DFT results

With r²SCAN + SOC, we obtain for Pb3O4 [P42/mbc] a undoped carriers of each sign (900 K) of 1.3e+16 per cm³.
Calculations on negative charge carriers (e⁻) in tetragonal BeGeSb$_2$ [I$\bar{4}$2d, No. 122] with HSE06 + SOC yield a Seebeck coefficient at 900 K (doping 1e+18 per cm³) of -4 μV/K, a Seebeck coefficient at 900 K (doping 1e+19 per cm³) of -236 μV/K, a Seebeck coefficient at 900 K (doping 1e+20 per cm³) of -192 μV/K and a Seebeck coefficient at 900 K (doping 1e+21 per cm³) of -102 μV/K.
Calculations on negative charge carriers (e⁻) in monoclinic palladium(II) selenate [C2/c, No. 15] with HSE06 + SOC yield a Seebeck coefficient at 900 K (doping 1e+18 per cm³) of -840 μV/K, a Seebeck coefficient at 900 K (doping 1e+19 per cm³) of -642 μV/K, a Seebeck coefficient at 900 K (doping 1e+20 per cm³) of -443 μV/K and a Seebeck coefficient at 900 K (doping 1e+21 per cm³) of -244 μV/K.
Calculations on electrons in BiIn2GaS6 [P21/m] with HSE06 + SOC yield a highest power factor over relaxation time (300 K) of 5.6 ×10¹⁰ W/(m K² s), a highest power factor over relaxation time (600 K) of 11 ×10¹⁰ W/(m K² s) and a highest power factor over relaxation time (900 K) of 17 ×10¹⁰ W/(m K² s).
With r²SCAN+rVV10, we obtain for rhombohedral CsHoS$_2$ [R$\bar{3}$m, No. 166] an isochoric specific heat at 298 K of 0.260 J/(g K).
Calculations on monoclinic Sr$_4$GeN$_4$ [C2/c, No. 15] with r²SCAN (remark: without LO-TO splitting) yield a top optical phonon of 645 cm-1.
With r²SCAN, we obtain for tetragonal Na$_6$PbO$_5$ [I4mm, No. 107] an electronic permittivity of 3.31, an ionic permittivity of 4.91, a refractive index of 1.82, a birefringence of 0.034, a reflectance below the gap of 0.085 and an electronic polarisability of 17.1 Å³ per formula unit.
With r²SCAN+rVV10, we obtain for orthorhombic MnThTe$_3$ [Cmcm, No. 63] (temp. 300 K) a cubic forces at classical thermal displacements percent of harmonic of 19, a four phonon percent of heat carrying phonons scattering of 16 and a tunnelling percent of conductivity of 15.
With r²SCAN, we obtain for monoclinic erbium oxyorthosilicate [P2$_1$/c, No. 14] (temp. 300 K) a frequency below which heat is carried in 100 nm grains (50%) of 64 cm-1 and a frequency below which heat is carried in 100 nm grains (90%) of 277 cm-1.
Calculations on hexagonal potassium cobalt formate [P6$_3$22, No. 182] with r²SCAN+U and HSE06 yield a strongest infrared line of 1580 cm-1, a strongest infrared line's intensity of 2877 km/mol, a total infrared intensity of 6728 km/mol and a highest polar longitudinal frequency of 3033 cm-1.
With r²SCAN, we obtain for LaCoAl4 [Pmma] a plasma energy of 1.7 eV, a root mean square Fermi speed of 0.33 ×10⁶ m/s, a coupling weighted logarithmic mean phonon energy of 17 meV, a coupling weighted root mean square phonon energy of 23 meV, a lambda times mean square phonon energy of 100 meV² and a phonon energy below which half of lambda lies of 21 meV.
With r²SCAN+rVV10, we obtain for rhombohedral K$_4$PtAs$_2$ [R$\bar{3}$m, No. 166] (temp. 300 K) a lattice thermal conductivity within one 100 nm grain (a) of 0.77 W/(m K), a lattice thermal conductivity within one 100 nm grain (b) of 0.77 W/(m K) and a lattice thermal conductivity within one 100 nm grain (c) of 0.66 W/(m K).
With r²SCAN+rVV10, we obtain for monoclinic scandium oxyiodide [C2/m, No. 12] (temp. 300 K) a lattice thermal conductivity within one 100 nm grain (a) of 0.44 W/(m K), a lattice thermal conductivity within one 100 nm grain (b) of 5.9 W/(m K) and a lattice thermal conductivity within one 100 nm grain (c) of 3.4 W/(m K).
With r²SCAN, we obtain for tetragonal CuZn$_2$AlS$_4$ [I$\bar{4}$2m, No. 121] a largest Pockels coefficient of 1.11 pm/V, a largest n3r of 15.2 pm/V and a largest n3r over the permittivity along the field of 1.83 pm/V.
With HSE06 + SOC, we obtain for holes in the valence band of monoclinic lead chloride hydroxide [C2/m, No. 12] a Seebeck coefficient at 600 K (doping 1e+18 per cm³) of 662 μV/K, a Seebeck coefficient at 600 K (doping 1e+19 per cm³) of 464 μV/K, a Seebeck coefficient at 600 K (doping 1e+20 per cm³) of 268 μV/K and a Seebeck coefficient at 600 K (doping 1e+21 per cm³) of 92 μV/K.
Calculations on monoclinic RbAuBr$_3$ [C2/m, No. 12] with r²SCAN+rVV10 yield a mean phonon frequency (Rb) of 54 cm-1, a mean phonon frequency (Au) of 94 cm-1 and a mean phonon frequency (Br) of 100 cm-1.